PBEsol run on Na2LiY3S6 (space group C2/m) finished: calculated band gap = 2.08 eV
PBEsol run on antifluorite K2O (space group Fm-3m) finished: calculated band gap = 1.88 eV